Calculated properties

| Compound | Space group | Case | Functional | Remark | Result |
|---|---|---|---|---|---|
| tetragonal Nb5Ta4Co | P4/mmm, #123 | lattice fixed to that of Nb5Mo4Co | r²SCAN | - | density of electronic states g(E) within roughly 0.2 eV on either side of the Fermi level 1.110 states/eV per atom |
| monoclinic ordered ZnS0.75Te0.125Se0.125 | Pm, #6 | - | WC | - | calculated direct band gap 1.876 eV |
| ScGeBiTe4 | - | sheet, +3% biaxial strain in its plane | HSE | doubtful | electron affinity (EA) 5.20 eV |
| orthorhombic VSTe | I212121, #24 | lattice fixed to that of SnSTe | r²SCAN | - | density of electronic states g(E) within roughly 0.2 eV on either side of the Fermi level 0.569 states/eV per atom; spin polarization near the Fermi level 99.99 %; maximum site-projected spin moment 1.479 Bohr magnetons |